Computed values

HSE06 hybrid DFT run on BaAg4As2(001) slab (#136), 10.7 Å thick film (remark: doubtful: it includes the strain energy of another functional's geometry) finished: surface energy = 0.65 J/m²